1. AuIn2Sn2(0 0 1) slab (C2/m, No. 12), 19.1 Å slab: WC work function 4.01 eV
2. S3Se3Sn2Ta, substitutional arsenic impurity at the sulfur site (site 1 of 3) in a sheet, 1 of 9 replaced: DFT-PBE (remark: doubtful) work function 5.45 eV
3. NbSSeTaTe2, 2D sheet: DFT-PBE work function 5.10 eV
4. GePb(11-20) slab (P3m1, No. 156), 5.8 Å slab: AM05 work function 3.74 eV
5. AuSi3Sr(1 0 0) slab (I4mm, No. 107), 6.6 Å slab: r2SCAN+D3(BJ) work function 3.98 eV
6. BNi2(1 0 1) slab (I4/mcm, No. 140), 4.8 Å slab: vdW-DF-cx work function 5.12 eV
7. AsNbSi(1 0 0) slab (P4/nmm, No. 129), 10.4 Å slab: DFT-PBEsol work function 4.52 eV
8. rhombohedral Bi (R-3m), (10-11) surface, 11.3 Å film: DFT-PBE (remark: doubtful) work function 4.29 eV; vs lab value: Bi (R-3m): work function = 4.25 eV (photoelectric)
9. ordered Ta0.5Nb0.5N(11-20) slab (P-6m2, No. 187), 4.4 Å slab: DFT (LDA) work function 3.85 eV
10. NbZn3, film with its surfaces parallel to the (111) planes, approximately 9 Å thick, with Cd on the outermost Zn sites: AM05 work function 4.30 eV
11. MoN2V(10-10) slab (P63/mmc, No. 194), 12.1 Å slab: DFT (LDA) work function 5.09 eV
12. orthorhombic NiGe (Pnma), (010) surface, 3.5 Å film: RPBE work function 4.65 eV
13. Ru2ZnSi (P4/mmm), (110) surface, 8.2 Å film: DFT-PBEsol work function 4.82 eV
14. Al2Mg(0001) slab (P-3m1, No. 164), 7.2 Å slab: DFT-PBEsol work function 4.12 eV
15. Bi2Th(1 0 0) slab (P4/nmm, No. 129), 9.0 Å slab: DFT-PBEsol work function 4.58 eV
16. Hf2Se5TeZr (Cm, No. 8), 2D sheet, thickness of 2 layers: PBE+D3(BJ) (remark: doubtful) work function 5.06 eV
17. AgCu2Sn (Cmcm), (001) surface, 11.0 Å film: DFT-PBEsol work function 4.54 eV
18. CoFe(0 1 0) slab (P21/m, No. 11), 6.0 Å slab: DFT-PBE work function 4.81 eV
19. cementite-type PPd3(0 1 0) slab, 11.1 Å slab: PW91 work function 4.50 eV
20. Mo2TeSe3, sheet: rSCAN (remark: doubtful) work function 4.86 eV
21. ordered Ta0.5Nb0.5P(1 0 0) slab (Imm2, No. 44), 8.3 Å slab: DFT-r2SCAN work function 4.72 eV
22. Co3Cu2(0 0 1) slab (Immm, No. 71), 12.6 Å slab: DFT-r2SCAN work function 4.50 eV
23. Ge2HSn2, 2D sheet, fluorine replacing the outermost hydrogen: DFT-PBE (remark: doubtful) work function 7.33 eV
24. Hf4PdCd (C2/m), (100) surface, 11.8 Å film: DFT-PBEsol work function 3.43 eV
25. PdCo2Si6 (P-3m1), (10-11) surface, 12.4 Å film: DFT (LDA) work function 5.08 eV
26. Ge2NiPd, film with its surfaces parallel to the (100) planes, ~9 Å thick, indexed on the ordered crystal's axes, outermost Ni replaced by Pt: DFT (LDA) work function 5.05 eV
27. Mo2N(11-20) slab (R-3m, No. 166), 7.2 Å slab: RPBE work function 3.59 eV; vs lab value: Mo2N (phase not stated): work function = 5.33 eV
28. ordered Ta0.5Nb0.5W(0 0 1) slab (C2/c, No. 15), 9.2 Å slab: DFT-PBE work function 4.67 eV
29. CoNi2 (P-3m1), (0001) surface, 6.0 Å film: DFT-PBEsol work function 4.98 eV
30. CGeSi2(11-20) slab (R3m, No. 160), 6.9 Å slab: DFT-PBEsol work function 4.51 eV
31. ordered Zr0.5Ti0.5Si(0 1 0) slab (Pmc21, No. 26), 5.2 Å slab: DFT-PBE work function 3.92 eV
32. CuFeI4 (P2/m), sheet, 1 layer: DFT (LDA) work function 5.46 eV